Computed values

Calculations on CSe2 (carbon diselenide) in P4_2/mnm (external pressure of 2 GPa) with rVV10 (remark: doubtful) yield a hole effective mass (harmonic mean over directions) of 0.579 mₑ.
Calculations on Sr2CaCoS6 in P2_1/c (at the lattice parameters of Sr2CaIrS6) with GGA-PBEsol yield a mean density of states in a window of roughly ±0.4 eV centred on EF of 0.738 states/eV per atom, a spin polarization near the Fermi level of -28.57 %, a Voigt–Reuss–Hill shear modulus of 19.21 GPa, a Young's modulus (Voigt–Reuss–Hill average) of 50.66 GPa, a highest spin magnetic moment among all atomic sites of 0.510 μ_B and an isotropic Poisson ratio (VRH) of 0.319.
With HSE, we obtain for Li3BiO4 in P2/c a CBM effective mass of 0.53 mₑ.
Calculations on NbMoCo6 in P4/mmm with GGA-PBEsol yield a net magnetic moment μ of 0.42 μ_B/atom.
With r2SCAN+D3(BJ), we obtain for VWS3Se in P3m1 (external pressure of 6 GPa) a mean atomic volume of 16.7 Å³/atom.
With LDA, we obtain for Fe5Co4Pt in P4/mmm a net magnetic moment μ of 2.07 μ_B/atom.
Calculations on Li7Ag2 in P-31m with HSE yield a softest optical mode frequency at q = 0 (negative if unstable) of 75.29 cm⁻¹.
With GGA-PBEsol, we obtain for ordered CoGa0.8Al0.2 in P4/mmm (-1.5% axial strain in the [110] direction) (remark: doubtful: the average over energy may be far from the value at the Fermi level itself, and can even change the other way) a mean density of states in a window of roughly ±0.2 eV centred on EF of 0.590 states/eV per atom.
With TM, we obtain for CrCo2 in Pnma (at the lattice parameters of CrRh2) (remark: doubtful: the cells may be in different spin or electronic states, so their differences needn't come from the stated change) a mean density of states in a window of roughly ±0.4 eV centred on EF of 1.291 states/eV per atom.
With r²SCAN, we obtain for BaPbPCl in R3m a theoretical band gap of 1.60 eV.
Calculations on Cs2Pt4SeS5 in Cm with PET-OMat-S (machine-learned potential) yield a softest optical mode frequency at q = 0 (negative if unstable) of 32.30 cm⁻¹.
With PET-OMAD-S (machine-learned potential), we obtain for La4AgZn2Al in C2/m (ordered, space group C2/m) (remark: doubtful: it relaxed to a cell whose proportions differ from the given one's by over 8%) an E_form of -0.36 eV atom⁻¹.
Calculations on NbV2C in Cmcm with PBEsol+DMFT yield a maximum dynamically screened moment of a d shell in the paramagnetic state of 0.094 μ_B, a highest instantaneous on-site magnetic moment of the d electrons of 1.786 μ_B and a quasiparticle mass enhancement of 1.189.
Calculations on CoMnNi4 in Pm with PBEsol+DMFT yield a theoretical band gap of 0.00 eV.
With GGA-PBEsol, we obtain for Ru3Pt2NiAl2 in P4/mmm a mean density of states in a window of roughly ±0.2 eV centred on EF of 0.926 states/eV per atom.
Calculations on CuZnGaSe3 in Cc with GGA-PBEsol yield a mean atomic volume of 21.8 Å³/atom.